DFT results

At the PBEsol on HSE06 geometries level, a La atom occupying a Hf lattice site (LaHf) in zircon-type HfSiO4 (charge 0, spin 1/2, about C1 symmetry, nucleus: Hf with 8 O at 2.03 to 2.30 Å, 2.09 Å from the atom with the most spin) (remark: the defect's images may have set the spin's place) shows a net spin on the atom (in its Voronoi cell) of -0.008 electrons. At the LAK ΔSCF on r2SCAN geometries level, an In atom (with a share of the trapped electrons; neighbours O at 2.15, 2.23, 2.23 and 2.33 Å; nearest metal Zn at 2.97 Å; 1.74 Å from the defect) at an O vacancy (charge 0; the missing O was bonded to 1 In, 1 Ga and 2 Zn; nearest metals In at 1.7 Å, Zn at 1.9 Å, Zn at 2.2 Å, Ga at 2.6 Å and In at 3.6 Å) in In-Ga-Zn oxide (amorphous, 3:2:1 metal atomic ratio) (remark: not checked against measurements; a learned potential made the glass; includes a lasting rearrangement of the glass) shows a core-level In 3d binding-energy shift (relative to its element's mean in the defect-free film) of -0.34 eV.